Crystal & Case & Method & Remark & Decrease in IR intensity per cell (single-line equivalent, matched by peak height) [km/mol] \\
\hline
Q³ α-cristobalite SiO$_{2}$(101) surface (4.9 SiOH nm⁻²) & loss peak (mostly the O-H stretch of OH bonded to Si) in the infrared difference spectrum (after less before, reacting groups only, field normal to the surface, 20 cm-1 line width) of the step O-H* + SiPh(OMe)3 → O-SiPh(OMe)2* + MeOH, 1.6 nm² surface cell & r²SCAN+rVV10 & not checked against measurements; the product may have lower forms & 12 \\